Computed values

optB88-vdW gives neutral nitrogen on the sulfur site (N<sub>S</sub>) in Sc<sub>2</sub>NS in P6<sub>3</sub>/mmc (cell size N<sub>atoms</sub> = 32) a density of states within about 0.4 eV of the Fermi level of 0.354 states/eV per atom.

PBEsol gives WMo<sub>2</sub>AlN<sub>4</sub> in P3m1 a lowest optical phonon at the zone centre (negative if imaginary) of 45.10 cm⁻¹.

LDA predicts that the (11-20) surface of InGaNAs in R3m (7.4 Å film) has an electron affinity of 4.6 eV.

HSE06 predicts that a neutral aluminum monovacancy (V<sub>Al</sub>) (site 1 of 3) in Ru<sub>6</sub>Al<sub>5</sub>P in Immm (cell size N<sub>atoms</sub> = 24) has a density of states within about 0.4 eV of the Fermi level of 0.550 states/eV per atom.